BaBiHg2Sb (space group P2_1/m) by N12 (remark: doubtful: it includes the strain energy of another functional's geometry) => ΔH_f -0.35 eV atom⁻¹
As2GeO7 (space group P6_3/m) by DFT (r2SCAN) => ΔH_f -1.43 eV atom⁻¹
Nb4Mo3Ru (space group Pmmm) by r2SCAN-L (remark: doubtful: it includes the strain energy of another functional's geometry) => ΔH_f -0.20 eV atom⁻¹
Cd2ClFeO3 (space group P4/nmm) by optB88-vdW (remark: doubtful: it includes the strain energy of another functional's geometry) => ΔH_f -1.36 eV atom⁻¹